Simulation summary

Compound & Space group & Case & Theory & Remark & Result \\
\hline
protonolysis reaction InF₃(g) + CH₃CH₂OH(g) → In(CH₃CH₂O)F₂(g) + HF(g) & - & - & collision-limit rate theory on PW6B95-D3(BJ)//ωB97X-D3(BJ) & the same calculation in ωB97M-V missed its lab check on rates; no saddle was found, and the real rate may be far lower; the pair may be trapped as a complex & log10 of the upper-bound bimolecular rate constant in cm³/(molecule·s) at 100 °C (high-pressure limit) -12.2; log10 of the upper-bound bimolecular rate constant in cm³/(molecule·s) at 200 °C (high-pressure limit) -11.7; log10 of the upper-bound bimolecular rate constant in cm³/(molecule·s) at 300 °C (high-pressure limit) -11.4; log10 of the upper-bound bimolecular rate constant in cm³/(molecule·s) at 400 °C (high-pressure limit) -11.2 \\
ruthenium (Ru) & Fm3̄m, cubic & P = 4 GPa, hydrostatic and constant & RPBE & - & unit-cell parameter a 3.812 Å \\
antipolar orthorhombic Pbca ZrO₂ & - & lattice-matched to the polar phase's (011) plane under +1% biaxial strain, in its own preferred orientation by energy & HSE06 on r2SCAN+rVV10 geometries & not checked against measurements & film energy relative to the polar orthorhombic phase (Pca2_1) film 0.0 meV per formula unit \\
gaseous Ti(NHMe)(OMe)3 & - & name: trimethoxo(methylamido)titanium & binary-encounter-Bethe (BEB) theory on G0W0 levels//ωB97X-D3(BJ) & not checked against measurements & 10 eV total electron ionisation (EI) cross-section 0.185 Å²; 12 eV total electron ionisation (EI) cross-section 1.19 Å²; 15 eV total electron ionisation (EI) cross-section 3.33 Å²; 20 eV total electron ionisation (EI) cross-section 8.59 Å²; 30 eV total electron ionisation (EI) cross-section 16.2 Å²; 50 eV total electron ionisation (EI) cross-section 22.8 Å² \\
reactant complex of the gas-phase reaction MoH2Cp2 + Si(OH)(CH3)(OSiH3)2 → MoH(OSi(CH3)(OSiH3)2)Cp2 + H2 & - & singlet; second reactant: a molecular model of a silanol beside a methyl; surface modeled: a low-k organosilicate & ωB97M-V//ωB97X-D3(BJ) & not checked against measurements & H_rel (298 K, separated reactants as zero) -50.1 kJ/mol \\
amorphous oxide with a metal composition of In:Ga:Zn = 3:2:1 & - & In atom (neighbours O at 2.04, 2.11, 2.23, 2.23 and 2.36 Å; H at 1.78 Å; nearest metal Ga at 3.09 Å; 1.78 Å from the defect) at interstitial H (charge -1; as H on metal; nearest metals In at 1.8 Å, In at 2.2 Å, Zn at 2.8 Å, In at 3.2 Å and Ga at 3.4 Å) & LAK ΔSCF on r2SCAN geometries & not checked against measurements; a learned potential made the glass; usually not the lowest form at this charge; without the cell's charged background, about 0.2 eV higher per unit of positive charge & In 3d core-level binding energy shift relative to the In average in the defect-free film -0.84 eV \\
NbAl3 & I4/mmm & D022 structure, in tension along [100], other stresses relaxed & DFT-r2SCAN & past the first instability in r2SCAN & volume change at 15% tensile strain 8.8 %; volume change at 15.7% tensile strain 9.0 %; volume change at 16.2% tensile strain 9.1 %; volume change at 16.9% tensile strain 9.1 %; volume change at 17.5% tensile strain 8.3 % \\
MgZnO₂ & Pmc2₁, orthorhombic & Hf_Mg center, ordered structure, atoms exchanged with the bulk elements & DFT-HSE06 & a hybrid suits this metal reservoir poorly; not checked against measurements & formation energy with the Fermi level at midgap -2.79 eV; favoured charge state with the Fermi energy at the middle of the band gap 2 e; defect formation energy ΔH_D,q (q = +2, E_F = E_V) -6.65 eV \\
reactant-side complex (gas-phase silylation, InF₃ + SiHCl₃ → In(SiCl₃)F₂ + HF) & - & spin multiplicity 1 & ωB97M-V//ωB97X-D3(BJ) & not checked against measurements & H_rel (298 K, separated reactants as zero) -48.1 kJ/mol \\
zinc-blende GaP & F-43m & Zn on Ga's site next to a vacancy of P, in its lowest form at each charge & DFT-HSE06 & not checked against measurements & lowest eigenvalue of the elastic dipole tensor in charge state 0 (positive for lattice expansion) -9.8 eV; intermediate principal elastic dipole component, charge 0 (sign convention: positive = expansive) -2.1 eV; P_1 in the 0 charge state (elastic dipole principal values ordered P_1 ≥ P_2 ≥ P_3, positive for dilatation of the crystal) -1.3 eV \\
bare Si(111), with adatoms and rest atoms (2×2) & - & etch step PF3(g) → F (on 1 Si) + PF2 (on 1 Si), with the surface's Si-Si and Si-Si parted, and Si-Si formed (PF3 breaking its P-F bond), 1.54 nm² cell & r2SCAN+rVV10 & - & r(F-P) at the TS, bond broken 2.06 Å; lower bound on the imaginary frequency of the transition state 256 1/cm \\
antipolar orthorhombic (Pbca) Hf0.5Zr0.5O2 with La on 6.25% of the cation sites, Gd on 6.25% of the cation sites and compensating vacancies on 3.12% of the O sites & - & stress-free, one quasi-random Hf14Zr14La2Gd2O62 cell & DFT (LDA) & not checked against measurements & total energy difference with respect to the polar Pca2_1 polymorph 0.9 meV per formula unit \\
In-Zn-O in the amorphous phase (In:Zn at. ratio 2:1) & - & O atom (bonded to 2 In and 2 Zn; 3.35 Å from the defect) at an O vacancy with one H 3.7 Å away (charge -1; as H on metal; the missing O was bonded to 1 In and 2 Zn; the metals nearest to the vacant site are Zn at 1.7 Å, In at 1.8 Å, Zn at 1.8 Å, Zn at 3.0 Å and In at 3.4 Å) & HSE06 on r2SCAN geometries & such values missed their lab check; a learned potential made the glass; it may ionize in a larger cell; metals trap two of the electrons, and in HSE06 such forms are almost never as stable as charge +1; the sign means little, as η is near 1 & ¹⁷O quadrupolar coupling constant C_Q 2.43 MHz \\
wurtzite AlN & P63mc & B on Al's site next to O on N's site, charge 0, Cs symmetry, atom: the defect's O, with 3 Al as neighbours & DFT-r2SCAN & - & on-site force constant along the stiffest axis (all other atoms fixed) 22.2 eV/Å²; on-site force constant along the intermediate principal axis (all other atoms fixed) 20.6 eV/Å²; on-site force constant along the softest direction (all other atoms fixed) 8.35 eV/Å² \\
Cl-adsorbed GaN(101̄0) (θ = 8.1 Cl/nm², initially adsorbate-free surface) & - & surface area of 0.99 nm² per cell & r2SCAN+rVV10 & a rebuilt layer, which a real surface needn't reach; from a provisional projection & average ICOHP of the intact Ga–N back bonds before surface modification (lifted surface Ga bonded to 2 added Cl) -6.12 eV; ICOHP on the modified surface averaged over the intact backbonds to N neighbors of a raised surface Ga bearing 2 added Cl -3.79 eV \\
HfSiO4 & I41/amd & La on Hf's site next to a vacancy of O, charge 0, spin 1/2, about Cs symmetry, nucleus: Si with 3 O at 1.61 to 1.62 Å, with the most spin & PBEsol on HSE06 geometries & this charge is never the stable one & Voronoi atomic spin population ρ 0.515 electrons \\
N vacancy near the interface of a SiO₂ layer on the polar faces of GaN & - & 0.7 Å deep in GaN from interface 2, the N-polar (0001̄) face of GaN in contact with SiO₂, coordinated by 3 Ga and 1 Si & DFT-r2SCAN & one site in one model; one charge is only metastable; the defect moves or rebonds away from this site; the same calculation in HSE06 missed its lab check & +2/+1 trap level above the GaN valence band edge -0.19 eV; +1/0 trap level above the GaN valence band edge 3.72 eV; +1/-1 trap level above the GaN valence band edge 3.02 eV \\
antiferrodistortive strontium titanate & - & Mg_Ti–Vac_O center, charge 0, on the O site with 2 Ti at 1.96 Å and 4 Sr at 2.76 Å, atom: O with 1 Ti at 1.86 Å, 1 Mg at 1.99 Å and 4 Sr at 2.67 to 2.89 Å, 2.0 Å from the defect & PBEsol ΔSCF on r2SCAN geometries & such values missed their lab check & O 1s binding energy shift with respect to the corresponding site in the pristine bulk -0.09 eV; O 1s core-level binding energy shift relative to the average over O sites in the perfect crystal -0.09 eV \\
a-ZnSnO₃ & - & reaction Sn-O + NH3 → Sn-NH2 + H-O of one molecule with one Sn-O bond, one representative 2.03 Å bond, the attacked tin having 6 O neighbours and the leaving O having 1 Zn and 2 Sn neighbours at 106° and 128° from the bond, at the transition state & r2SCAN+rVV10 & a learned potential made the glass; other bonds change too; a higher saddle may lie on the way & Bader charge on the attacked Sn atom 2.48 e; QTAIM charge of the leaving O atom -1.32 e; Bader charge of the nitrogen from the molecule -1.39 e; Bader charge on the transferred H atom 0.63 e \\
amorphous In-Zn oxide (In:Zn = 1:5) & - & Zn atom (with a share of the trapped electrons; neighbours O at 1.97, 2.00 and 2.07 Å; nearest metal Zn at 2.51 Å; 1.81 Å from the defect) at an O vacancy (charge 0; the missing O was bonded to 4 Zn; nearest metals Zn at 1.6 Å, Zn at 1.8 Å, Zn at 1.8 Å, Zn at 2.2 Å and Zn at 2.7 Å) & LAK ΔSCF on r2SCAN geometries & not checked against measurements; a learned potential made the glass; it may ionize in a larger cell & Zn 2p core-level binding energy shift relative to the Zn average in the defect-free film -0.16 eV \\
clean β-Ga₂O₃(010) surface & - & O atom (bonded to H and C, and to Ga of the surface; donating an H bond to O) of intact adsorbed hexafluoroacetylacetone (enol), surface coverage 0.73 nm⁻² & PBEsol ΔSCF on r2SCAN+rVV10 geometries & its lab check passed, but had no case like this; the surface is metastable, as it has a lower form; at best metastable, as a reacted form is lower; a bond of the surface opens & O 1s core ionization energy (relative to the vacuum level of the surface with no adsorbate, calibrated using one experimental peak) 539.47 eV; O 1s core-level shift with respect to the substrate line 3.05 eV \\
TaB2 & P6/mmm & O migration by the interstitial mechanism & RPBE on rescaled r2SCAN geometries & not checked against measurements; the real crystal is probably full of vacancies, unlike this ideal one; a lower path may have been missed & classical energy barrier to three-dimensional migration (no ZPE) 1.24 eV; migration energy E_m for three-dimensional diffusion including r2SCAN ZPE 1.20 eV \\
hydroxylated h-La₂O₃(0001) with 10.0 OH nm⁻² & - & C atom (bonded to O and 2 C, and to O of the surface) of intact adsorbed hexafluoroacetylacetone (enol), surface coverage 0.83 nm⁻² & r2SCAN ΔSCF on r2SCAN+rVV10 geometries & not checked against measurements; one of several forms of this termination; the surface is metastable, as it has a lower form; a bond of the surface opens & initial-state part of the C 1s shift (relative to C bonded to O and 2 C in gaseous Hhfac, 1.23, 1.43 and 1.54 Å from its heavy neighbours) -1.38 eV \\
bare zinc-blende ZnS(110) & - & O atom (bonded to H and C, and to Zn of the surface; donating an H bond to S) of intact adsorbed EtOH, coverage 0.82 per nm² & HSE06 ΔSCF on r2SCAN+rVV10 geometries & its lab check passed, but had no case like this & O 1s core ionization energy (relative to the vacuum level of the surface with no adsorbate, calibrated using one experimental peak) 538.66 eV \\
clean monoclinic HfO₂(1̄11) slab & - & F atom (bonded to Xe) of intact adsorbed XeF2, surface coverage 0.76 nm⁻² & HSE06 ΔSCF on r2SCAN+rVV10 geometries & not checked against measurements; at best metastable, as a reacted form is lower; less sure, as electrons probably drifted into a level that the hole pulls down & ΔBE(F 1s) vs. F bonded to Xe in XeF₂(g) -0.44 eV \\
MgZnO₂ (space group 26, Pmc2₁) with an Cl concentration of 6.6×10²⁰ cm⁻³ on O sites (1.56% of them) & - & ordered alloy, periodic array of neutral dopants, site beside 2 Mg and 2 Zn, at the undoped r2SCAN lattice, site symmetry m, no spin-orbit coupling & DFT-r2SCAN & not checked against measurements; another form is close in energy, and other methods may prefer it & height of the Fermi level above the conduction band bottom 0.743 eV \\
reaction AlI3* → AlI2* + I* on Al-terminated γ-TiAl(110) precovered with 4.4 N(CH3)2 per nm² & - & in-plane cell area 1.37 nm² & harmonic transition-state theory on RPBE//rev-vdW-DF2 & the saddle has no imaginary mode on a rigid slab; the layer rearranges into a higher form than its reference, and a lower one may exist; any barrier to entering the layer is left out; may be too fast, as any rise to the separated fragments isn't counted & log10 of the probability of reaction per impinging gas molecule at 300 °C, provided the layer does not block it -27.5 \\
InAl₇N₈ & Cm, monoclinic & Sb_In center, ordered alloy & DFT-HSE06 & - & lowest value of q among the stable charge states 0.00 e \\
amorphous In-Ga-Zn oxide (In:Ga:Zn = 1:4:1) & - & In atom (bonded to 5 O; 3.93 Å from the defect) at an O vacancy (charge 0; the missing O was bonded to 3 Ga; nearest metals Ga at 1.5 Å, Ga at 1.7 Å, Ga at 2.5 Å, Ga at 3.3 Å and Ga at 3.5 Å) & DFT-r2SCAN & not checked against measurements; a learned potential made the glass; with the core hole its sign may differ & In 1s binding energy shift in the initial-state approximation, relative to the In mean in the pristine film -0.12 eV; ΔE_B(In 1s, initial state) with respect to the same site in the defect-free cell 0.02 eV \\
periclase (magnesium oxide) & - & Al_Mg–B_Mg center, charge +1, spin 1/2, about Cs symmetry, nucleus: O with 1 Al at 1.91 Å and 4 Mg at 1.99 to 2.17 Å, 2.76 Å from the atom with the most spin, mean of 2 alike & DFT-HSE06 & - & a_iso(¹⁷O) -42.2 MHz; A_dip(¹⁷O) (A∥ = A_iso + 2A_dip) -4.38 MHz; Voronoi atomic spin population ρ 0.041 electrons; s contribution to the site's PAW-sphere spin magnetisation 0.005 electrons; PAW-sphere p spin population of the atom 0.019 electrons \\
iridium (Ir) & Fm3̄m, cubic & decohesion at a (111) layer of tungsten atoms substituting for iridium, tungsten sheet concentration 3.91/nm², equivalent to 1 in every 4 primitive planar cells, neutral supercell, split at an interlayer distance of 2.22 Å & r2SCAN+rVV10 on r2SCAN geometries & not checked against measurements & relaxed W_sep (total for the two surfaces) 6.16 J m-2 \\
zinc-blende GaAs & F-43m & interstitial Ir, charge +2, spin 1/2, about Cs symmetry, nucleus: Ga with 4 As at 2.44 to 2.47 Å, 4.1 Å from the atom with the most spin, mean of 2 alike & DD-PBE0 on HSE06 geometries & - & Voronoi atomic spin population ρ 0.026 electrons \\